| compound | system | method | remark | result |
|---|---|---|---|---|
| Sr-doped polar orthorhombic HfO2 (Pca2₁) with Sr on 9.38% of cation sites and charge-compensating vacancies on 4.69% of O sites | fully relaxed (zero stress), one Hf29Sr3O61 SQS realization, single ferroelectric domain, Voigt axes 1 ∥ long lattice vector and 3 ∥ P counted from fluorite | r2SCAN+rVV10 | not checked against measurements; the polar phase is strongly distorted | e31 0.72 C/m2; e32 -0.49 C/m2; e15 0.45 C/m2; e24 0.83 C/m2 |
| Ba-doped polar orthorhombic HfO2 (Pca2₁) with Ba on 3.12% of cation sites and charge-compensating vacancies on 1.56% of O sites | (111) layer strained biaxially by +3%, random alloy modelled by a single Hf31BaO63 SQS, no domain walls, long axis as 1 and polarization direction as 3, fluorite taken as the nonpolar reference | r2SCAN+rVV10 | not checked against measurements | e31 -4.40 C/m2; e32 -2.51 C/m2; e15 -0.72 C/m2; e24 0.35 C/m2 |
| Sr and Ge co-doped wurtzite GaN (16.7% and 16.7% of cation sites, respectively) | zero pressure, one Ga32Sr8Ge8N48 SQS, single-domain state | r2SCAN+rVV10 | not checked against measurements; linear only in small strains | e31 -0.58 C/m2; e15 -0.32 C/m2; piezoelectric stress constant e31,f of a clamped thin film -0.29 C/m2 |
| Al/Ta co-substituted Pca2₁ Hf0.5Zr0.5O2 (Al on 12.5% of cation sites, Ta on 12.5% of cation sites) | fully relaxed (zero stress), one Hf12Zr12Al4Ta4O64 SQS realization, single ferroelectric domain, Voigt axes 1 ∥ long lattice vector and 3 ∥ P counted from fluorite | LDA | not checked against measurements | e31 -2.10 C/m2; e32 -1.49 C/m2; e15 -0.24 C/m2; e24 1.08 C/m2 |
| Al/Nb co-substituted Pca2₁ Hf0.5Zr0.5O2 (Al on 12.5% of cation sites, Nb on 12.5% of cation sites) | fully relaxed (zero stress), one Hf12Zr12Al4Nb4O64 SQS realization, single ferroelectric domain, Voigt axes 1 ∥ long lattice vector and 3 ∥ P counted from fluorite | r2SCAN | not checked against measurements | e31 -6.58 C/m2; e32 -3.78 C/m2; e15 -0.83 C/m2; e24 0.23 C/m2 |
| polar orthorhombic (Pca21) ZrO2 with Gd on 12.5% of the cation sites, Si on 6.25% of the cation sites and compensating vacancies on 3.12% of the O sites | stress-free, one quasi-random Zr26Gd4Si2O62 cell, single domain, axis 1 the long one and 3 along the polarization as counted from fluorite | r2SCAN+rVV10 | not checked against measurements; the polar phase is strongly distorted | e31 1.57 C/m2; e32 -0.54 C/m2; e15 0.16 C/m2; e24 0.86 C/m2 |
| Y–Ti co-doped polar o-phase ZrO2 (Pca2_1) with Y on 6.25% and Ti on 3.12% of cation sites, compensated by vacancies on 1.56% of O sites | fully relaxed (zero stress), one Zr29Y2TiO63 SQS realization, single ferroelectric domain, Voigt axes 1 ∥ long lattice vector and 3 ∥ P counted from fluorite | HSE06 | not checked against measurements | e31 -4.08 C/m2; e32 -3.13 C/m2; e15 -0.44 C/m2; e24 0.48 C/m2 |
| Be and Zr co-doped wurtzite AlN (12.5% and 12.5% of cation sites, respectively) | zero pressure, one Al36Be6Zr6N48 SQS, single-domain state | r2SCAN+rVV10 | not checked against measurements; linear only in small strains | e31 -0.85 C/m2; e15 -0.22 C/m2; piezoelectric stress constant e31,f of a clamped thin film -1.21 C/m2 |
| Sm-doped polar orthorhombic Hf0.5Zr0.5O2 (Pca2₁) with Sm on 12.5% of cation sites and charge-compensating vacancies on 3.12% of O sites | fully relaxed (zero stress), one Hf14Zr14Sm4O62 SQS realization, single ferroelectric domain, Voigt axes 1 ∥ long lattice vector and 3 ∥ P counted from fluorite | PBEsol | not checked against measurements; the polar phase is strongly distorted | e31 0.31 C/m2; e32 -0.42 C/m2; e15 0.28 C/m2; e24 0.89 C/m2 |
| Lu-doped polar orthorhombic ZrO2 (Pca2₁) with Lu on 12.5% of cation sites and charge-compensating vacancies on 3.12% of O sites | fully relaxed (zero stress), one Zr28Lu4O62 SQS realization, single ferroelectric domain, Voigt axes 1 ∥ long lattice vector and 3 ∥ P counted from fluorite | r2SCAN+rVV10 | not checked against measurements | e31 0.28 C/m2; e32 -1.41 C/m2; e15 0.00 C/m2; e24 1.04 C/m2 |
| Zn-doped polar orthorhombic ZrO2 (Pca2₁) with Zn on 3.12% of cation sites and charge-compensating vacancies on 1.56% of O sites | (001) layer strained biaxially by -2%, random alloy modelled by a single Zr31ZnO63 SQS, no domain walls, long axis as 1 and polarization direction as 3, fluorite taken as the nonpolar reference | PBEsol | not checked against measurements | e31 -0.82 C/m2; e32 -2.13 C/m2; e15 -0.06 C/m2; e24 0.85 C/m2 |
| polar orthorhombic (Pca21) Hf0.5Zr0.5O2 with Ce on 6.25% of the cation sites | (001) film at -3% biaxial strain, one quasi-random Hf15Zr15Ce2O64 cell, single domain, axis 1 the long one and 3 along the polarization as counted from fluorite | r2SCAN+rVV10 | not checked against measurements | e31 -0.60 C/m2; e32 -1.83 C/m2; e15 0.06 C/m2; e24 0.89 C/m2 |